orthorhombic PrNiRh in Imma
functional: r2SCAN meta-GGA
adsorption energy of H by r2SCAN: -1.14 eV

BiMg2O2(AsO4) in Cmcm, (221) surface
functional: r2SCAN meta-GGA
surface energy: 0.8 J/m2

La4Mg3Al in R-3m
functional: r2SCAN meta-GGA
bulk modulus: 37 GPa

monoclinic Sc3Ni7Si4 in C2/m, (1 1 2) surface plane
functional: r2SCAN meta-GGA
adsorption energy of whole H2 in r2SCAN: -0.42 eV

monoclinic Cu2SiS3 in Cc
functional: B3LYP
net magnetic moment: 0.0 μB/atom

monoclinic InGa2AlO6 in Cm
functional: HSE06 hybrid DFT
calculated least direct gap: 4.17 eV
calculated band gap with spin-orbit coupling: 4.07 eV
density: 5.67 g/cm³
energy above competing phases: 47 meV/atom

monoclinic HfTeO5 in C2/c, (1 1 -2) surface plane
functional: r2SCAN meta-GGA
adsorption energy of whole H2 in r2SCAN: -0.20 eV

trigonal Sr7Bi16HgO48 in P-31m
functional: HSE06 hybrid DFT
calculated band gap: 2.5 eV

orthorhombic Al16Ti7NbO40 in Fmm2
functional: r2SCAN meta-GGA
bulk modulus: 199 GPa

monoclinic In2AlAsSe3 in Cm, (0 1 0) surface plane
functional: HSE06, as a correction to r²SCAN+rVV10
ionisation energy by HSE06: 5.81 eV
electron affinity by HSE06 at the most stable face: 4.30 eV

rhombohedral Ta2Mo5 in R-3m, (20-25) surface plane
functional: r2SCAN meta-GGA
work function: 3.9 eV

orthorhombic perovskite ZnGeO3, In substitutional on Ge
functional: the study of a defect (r²SCAN, against HSE06's band edges, with one trapped carrier's self-interaction removed)
defect's formation energy in mid-gap, under the growth that favours it: 1.59 eV

monoclinic LaTaO4 in P21/c
functional: HSE06 hybrid DFT
calculated least direct gap: 5.16 eV

HfPtZn in Cmcm, (011) surface
functional: DFT (PBEsol)
surface energy: 1.9 J/m2

tetragonal Li2BaP2 in I4/mmm
functional: r2SCAN meta-GGA
shear modulus: 42 GPa
Young's modulus: 98 GPa

rhombohedral Sc3ZnN in R-3c, (01-15) surface plane
functional: r2SCAN meta-GGA
surface energy: 1.9 J/m2